Computed values

DFT-PBEsol predicts that the (001) facet of CsI<sub>2</sub>Br (Pnma) (14.5 Å thick film) has an electron affinity of 4.0 eV.
DFT-HSE06 predicts that the (001) facet of intermetallic PtCu<sub>2</sub> (I4<sub>1</sub>/amd) (11.1 Å thick film) has a work function φ of 5.3 eV.
SG4 predicts that the (0001) surface of Ag3InGa3 (P63/mmc) (9.5 Å film) has a theoretical band-gap energy of 0.0 eV.
r2SCAN+SOC predicts that Ca3STe2 (P63/mmc) has an electron effective mass of 0.47 m_e.
DFT-r2SCAN predicts that In substituting for Si (8-fold site) in Sc2Pt4AlSi3 (P-4m2) (1 in 12) has a lattice constant a of 3.943 Å, a c lattice constant of 10.68 Å, an average distance from the dopant site to its 8 nearest neighbors of 2.757 Å and a relative variation of the volume per atom of 1.391 %.
DFT-PBEsol gives the (101) facet of intermetallic Ga<sub>6</sub>Sn (P4/nbm) (9.4 Å thick film) a work function φ of 4.3 eV.
DFT-HSE06 gives europium iridium aluminum silicide (EuIrAl<sub>4</sub>Si<sub>2</sub>) (P4/mmm) an electronic density of states near the Fermi level (within about 0.4 eV) of 0.204 states/eV per atom, a degree of spin polarisation around E<sub>F</sub> of 6.41 % and a largest single-site spin moment (m<sub>max</sub>) of 6.923 μB.
AM05 predicts that iron silicide (FeSi<sub>2</sub>) (P4/mmm) has an electronic density of states near the Fermi level (within about 0.4 eV) of 0.401 states/eV per atom.